Computed values

- In-Ga-Zn oxide (amorphous, 3:1:2 metal atomic ratio), O atom (bonded to 3 In and 1 Zn; 3.29 Å from the defect) at interstitial H (charge +1; as a hydroxyl; nearest metals Zn at 2.5 Å, In at 2.5 Å, Zn at 2.7 Å, In at 2.8 Å and Ga at 3.5 Å): LAK on r²SCAN geometries (remark: such values missed their lab check; a learned potential made the glass; includes a lasting rearrangement of the glass) quadrupole coupling C_Q of ¹⁷O 2.75 MHz
- the reaction CHCC* → CH* + C2* on Al/Co-terminated CoAl(110): harmonic transition-state theory on optB88-vdW//rev-vdW-DF2 (remark: the same calculation in rev-vdW-DF2 missed its lab check on barriers; the program warned about an electronic state; the barrier may be too low, as DFT didn't follow the whole path) log10 of the backward rate constant in s⁻¹ (300 °C, per site at unit coverages) 4.7
- hexagonal Cd [P6₃/mmc], T2-type planar fault (I3) lying on (0001): RPBE on r²SCAN geometries (remark: not checked against measurements) fault energy 28.1 mJ/m²
- free-standing wurtzite (P6_3mc) GaN(112̄0) slab with 10 cation layers, with 1 H2O taken up on each face per 29 Å² cell: r²SCAN+rVV10 (remark: not checked against measurements; sensitive to the arrangement of H; the k-mesh can miss a band edge) electron affinity (from the bulk band edge, mean of both faces) 4.65 eV
- monoclinic O₂Zr [P2₁/c], N-on-O substitution neighboring a Si-on-Zr substitution (N_O–Si_Zr), charge -1, on the O site with 4 Zr at 2.15 to 2.27 Å: r2SCAN Bader charge of O (one atom 1.9 Å from the defect's centre) -1.47 e, Bader charge of O (one atom 2.1 Å from the defect's centre) -1.50 e, Bader charge of O (one atom 2.4 Å from the defect's centre) -1.49 e, Bader charge of Zr (one atom 2.5 Å from the defect's centre) 2.61 e, Bader charge of O (mean over 2 atoms 2.7 Å from the defect's centre) -1.29 e, Bader charge of Zr (one atom 2.8 Å from the defect's centre) 2.64 e
- InGaZnO₄ quenched into the amorphous state at 3 K ps⁻¹, Zn atom (neighbours O at 2.02, 2.05, 2.06, 2.07 and 2.10 Å; nearest metal Zn at 2.78 Å), defect-free, quenched sample 3: HSE06 ΔSCF on r²SCAN geometries (remark: not checked against measurements; a learned potential made the glass) core-level Zn 2p binding-energy shift (relative to its element's mean in the defect-free film) -0.19 eV
- Mo(110) (clean surface), bis(ethylbenzene)molybdenum adsorbed on a full inhibitor layer of acetic acid (bound by AcOH → C2H3O* + O* + ½ H2; 3.9 per nm²), less one molecule per cell,, 1.54 nm² cell: optB88-vdW//r²SCAN+rVV10 (remark: not checked against measurements; the adsorbed precursor is ionized, so this holds only at about one per cell) molecular adsorption energy (negative if bound) -1.86 eV
- wurtzite GaN doped with Sc (41.7% of all cation sites), with the dopants restricted to alternating c-planes, stress-free, Ga28Sc20N48 cell: r²SCAN+rVV10 effective coordination number of Sc 4.0, mean bond length of Sc 2.058 Å, effective coordination number of Ga 4.0, mean bond length of Ga 1.978 Å, effective coordination number of N 3.9, mean bond length of N 2.007 Å